DFT results

[HSE06+SOC] MoSr2O5 in P1, electrons: Seebeck coefficient at 300 K and a carrier concentration of 1e+18 cm⁻³ = -705 μV K⁻¹, Seebeck coefficient at 300 K and a carrier concentration of 1e+19 cm⁻³ = -507 μV K⁻¹, Seebeck coefficient at 300 K and a carrier concentration of 1e+20 cm⁻³ = -310 μV K⁻¹, Seebeck coefficient at 300 K and a carrier concentration of 1e+21 cm⁻³ = -124 μV K⁻¹